Calculations on Ca1 Mo4 O16 U1 (P2/c, monoclinic) with r²SCAN yield a VB1–VB2 splitting of 0.00 eV.
Calculations on Ca1 Ce1 S4 Tl2 (P2/m, monoclinic) with r2SCAN+rVV10 yield a VB1–VB2 splitting of 0.66 eV.
Calculations on C20H13Br2P (P-1, triclinic) with r2SCAN+rVV10 yield a VB1–VB2 splitting of 0.01 eV.
With r2SCAN+rVV10, we obtain for C12H10Br2 (C2/c, monoclinic) a VB1–VB2 splitting of 0.00 eV.
Calculations on KSr(BH4)3 (Pna21) with r²SCAN yield a VB1–VB2 splitting of 0.00 eV.
With r2SCAN+rVV10, we obtain for Dy2 Ho1 K3 Se6 (C2/m, monoclinic) a VB1–VB2 splitting of 0.00 eV.
With r²SCAN, we obtain for calcium magnesium tungstate (C2/m, monoclinic) a VB1–VB2 splitting of 0.09 eV.
Calculations on Bi1 Ca2 O6 Sb1 (P21/m, monoclinic) with r²SCAN yield a VB1–VB2 splitting of 0.75 eV.
With r2SCAN+rVV10, we obtain for I1 La1 O2 Sr1 (Cmcm, orthorhombic) a VB1–VB2 splitting of 0.00 eV.
With r2SCAN+rVV10, we obtain for Bi1 Cs1 Ge1 Te3 (P21/m, monoclinic) a VB1–VB2 splitting of 0.27 eV.
Calculations on Ba1 Sr4 Te5 (I4/mmm, tetragonal) with r2SCAN+rVV10 yield a VB1–VB2 splitting of 0.00 eV.
Calculations on Cu1 Rb2 Se4 V1 (Fddd, orthorhombic) with r2SCAN+rVV10 yield a VB1–VB2 splitting of 0.00 eV.
Calculations on half-Heusler yttrium platinum antimonide with r²SCAN yield a VB1–VB2 splitting of 0.00 eV.
With r2SCAN+rVV10, we obtain for C2H8NO3P (P212121, orthorhombic) a VB1–VB2 splitting of 0.00 eV.
With r2SCAN+rVV10, we obtain for Cl1 F2 In1 Pb1 (P21/m, monoclinic) a VB1–VB2 splitting of 0.58 eV.
With r2SCAN+rVV10, we obtain for Al1 Cs1 Se3 Sr1 (Cmcm, orthorhombic) a VB1–VB2 splitting of 0.00 eV.
Calculations on As2 Hf1 O8 Sr1 (C2/m, monoclinic) with r²SCAN yield a VB1–VB2 splitting of 0.17 eV.
Calculations on C15H16N2 (P-1) with r2SCAN+rVV10 yield a VB1–VB2 splitting of 0.08 eV.
Calculations on As1 Fr1 H1 (C2/m, monoclinic) with r2SCAN+rVV10 yield a VB1–VB2 splitting of 1.87 eV.
Calculations on Rh1 S1 Sb1 (P213, cubic) with r²SCAN yield a VB1–VB2 splitting of 0.12 eV.
With r2SCAN+rVV10, we obtain for As4 Ba3 Na4 (Immm, orthorhombic) a VB1–VB2 splitting of 0.15 eV.
With r²SCAN, we obtain for Ba1 O12 Sn4 Zn3 (Im-3, cubic) a VB1–VB2 splitting of 0.00 eV.
Calculations on Na1 O4 P1 Ra1 (P3m1, trigonal) with r²SCAN yield a VB1–VB2 splitting of 0.17 eV.
Calculations on Cd1 Cl6 Sr2 (P21/c, monoclinic) with r2SCAN+rVV10 yield a VB1–VB2 splitting of 0.00 eV.
Calculations on Ho2 S5 Zr1 (Pnma, orthorhombic) with r²SCAN yield a VB1–VB2 splitting of 0.11 eV.
Calculations on Dy2 Ge1 O5 (C2/c, monoclinic) with r²SCAN yield a VB1–VB2 splitting of 0.08 eV.
With r²SCAN, we obtain for Cu1 Ge1 La3 S7 (P63, hexagonal) a VB1–VB2 splitting of 0.00 eV.
Calculations on Cl1 Cu1 Ga2 Se3 (Cm, monoclinic) with r2SCAN+rVV10 yield a VB1–VB2 splitting of 0.23 eV.
With r2SCAN+rVV10, we obtain for Cl6 Ho1 In1 Sn1 (P312, trigonal) a VB1–VB2 splitting of 0.92 eV.
Calculations on Cs1 Ga1 H4 (P42/nmc, tetragonal) with r²SCAN yield a VB1–VB2 splitting of 0.00 eV.
With r²SCAN, we obtain for Ag1 Bi2 F1 S3 (P21/m, monoclinic) a VB1–VB2 splitting of 0.00 eV.
With r2SCAN+rVV10, we obtain for C6H5FN2O4 (Pc, monoclinic) a VB1–VB2 splitting of 0.00 eV.